Calculated properties

* BaCuCrF7 (C2): PBE+U E_f -3.06 eV per atom